DFT results

Crystal, Space group, Case, Functional, Remark, Result
hydroxylated alpha-Al2O3 (0001) surface with 15.3 bridging OH groups per square nanometre, -, "reaction O-H* + Fe(iPr-amd)2 → O-Fe(iPr-amd)* + HiPr-amd (first ligand exchange; iPr-amd = N,N'-diisopropylacetamidinato), surface cell area 1.37 nm²", RPBE//r2SCAN+rVV10, r2SCAN+rVV10 missed its lab check on barriers; crowded by its periodic images, E_a from the adsorbed state 0.54 eV; apparent barrier referenced to separated reactants 2.65 eV; barrier for the back reaction of the adsorbed products 0.56 eV
SiO2 (silicon dioxide), No. 152, "mode I cleavage on (01-11), α-quartz structure, with a stepped cut in a cell of 7.31 × 9.83 Å at 110°", r2SCAN+rVV10 on r2SCAN geometries, "not checked against measurements; the slab may have begun to change phase, so it may depend on the thickness; the clean faces are a reconstruction, which may need heat to form; may depend on the slab's thickness; the indices depend on the axes' setting, which may be turned 180° about c from the usual one", "Griffith work of fracture after relaxation (both fracture surfaces together, lowest-energy structure identified by r2SCAN) 2.48 J m-2"
"reconstructed, F-bearing fluorinated monoclinic HfO2(-111) surface with 6.1 HF adsorbed per nm²", -, "reaction HF(g) → HF(surface, split or whole), surface unit cell of 1.31 nm²", RPBE//r2SCAN+rVV10, "not checked against measurements; a rebuilt layer, which a real surface needn't reach", mean reaction energy between zero coverage and this coverage -0.82 eV; mean energy of reaction for raising the coverage from 4.6 per nm² to this value -0.69 eV
"a single Al adatom at an A step (with a square microfacet), with W in every second site of its edge, of Al(111)", -, -, RPBE, "the same calculation in r2SCAN+rVV10 missed its lab check on barriers; the adatom is metastable, as it's lower once it enters or rearranges the surface; the added element's arrangement is assumed", "terrace hopping barrier, upper terrace 0.213 eV; E_ES (exchange), descent saddle relative to terrace saddle -0.082 eV"
reaction cyclo[C(CH3)N(CH3)SiN(CH3)]* → SiN(C(CH3)(NCH3))(CH3)* on Ni(111), -, -, harmonic transition-state theory on optB88-vdW//rev-vdW-DF2, the same calculation in rev-vdW-DF2 missed its lab check on barriers, "200 °C forward rate constant, log10(k/s⁻¹) 8.6; 300 °C forward rate constant, log10(k/s⁻¹) 9.3; 400 °C forward rate constant, log10(k/s⁻¹) 9.9; log10(k_−1/s⁻¹), reverse step, T = 300 °C 6.1"
"4H-SiC(11-20), clean before adsorbing 14.9 O nm⁻²", -, surface unit cell of 1.07 nm², r2SCAN+rVV10, "a lower structure may exist; a rebuilt layer, which a real surface needn't reach", "average Bader atomic charge before the modification, for lifted surface Si bonded to 3 of the added O 2.76 e; mean Bader charge on the modified surface, lifted Si bonded to 3 added O 3.23 e; ⟨d(Si–C)⟩ before modification (unbroken back bonds, lifted surface Si bound to 3 added O) 1.772 angstrom; average length of the intact Si–C back bonds after surface modification (lifted surface Si bonded to 3 added O) 1.840 angstrom"
"hydroxylated hexagonal La2O3(0001), with 10.0 OH per nm²", -, "band of the O-H stretch of weakly hydrogen-bonded OH bonded to Hf and two La (one mode per cell) at the reacting site after the step O-HfCl3* + H2O → O-HfCl2(OH)* + HCl (earlier: HfCl4 binds at O-H and loses Cl as HCl), 1.2 nm² cell", rev-vdW-DF2, one of several forms of this termination; the product may have lower forms, avg. bond length (stretching bonds) 0.979 angstrom
transition state of the gas-phase ligand exchange Ru(CH2CHCH2)2(cod) + SiH3N(CH3)2 → Ru(CH2CHCH2)(N(CH3)2)(cod) + SiH3CH2CHCH2, -, "singlet path; cod: 1,5-cyclooctadiene", ωB97X-D3(BJ), -, d(Si–C) of the forming bond 2.07 angstrom; MBO of the forming Si–C bond 0.71
H-saturated Si(001)-(2×1) surface, -, "reaction GeH3SiH3(g) + H* → SiH3* + GeH4(g) (exchange with a surface group; the molecule's Si atom gives one of its own H atoms to the leaving group, and takes the surface's) at a surface Si atom, 2.36 nm² surface cell", HSE06-D3(BJ)//r2SCAN+rVV10 with a ωB97M-V cluster correction, not checked against measurements, "reactant adsorption energy (negative if bound) -0.50 eV; E_rxn (non-interacting reactants to non-interacting products) -0.20 eV; energy change on going from infinitely separated reactants to surface-bound products, before any desorb -0.39 eV; ΔE_des (gaseous product) 0.19 eV"
monoclinic zirconium oxide, No. 14, "Ni substitutional on Zr (Ni_Zr), charge 0, spin 1, about C1 symmetry, nucleus: Zr with 7 O at 2.05 to 2.28 Å, 3.87 Å from the atom with the most spin", DD-PBE0 on HSE06 geometries, "not checked against measurements; a lower, rearranged state exists", quadrupolar coupling constant of ⁹¹Zr -34.8 MHz
"a 6-atom Zn cluster on a free monolayer of MoS2, with one top S in 16 missing", -, "lowest form found, unreacted with the surface", rev-vdW-DF2, "the same calculation in r2SCAN+rVV10 missed its lab check; each separated part has a vacancy of its own; a larger cell may hold a lower, longer shape", "energy released per atom when isolated adatoms aggregate into the cluster (positive if exothermic) -0.02 eV; adatom detachment energy (one atom, final state an isolated adatom) -0.49 eV; ΔE of fission into supported clusters of size 4 and 2 -0.62 eV; ΔE of fission into supported clusters of size 3 and 3 -0.73 eV"
clean AlN(10-10) surface, -, "etch step *Al + *NH2 + HBr(g) → *Al-Br + NH3(g) (HBr turning NH2 into NH3; once the site has reacted with 2 HBr), 0.93 nm² supercell", r2SCAN+rVV10, not checked against measurements, reactant adsorption energy (negative if bound) -0.93 eV; E_rxn (non-interacting products minus non-interacting reactants) 0.87 eV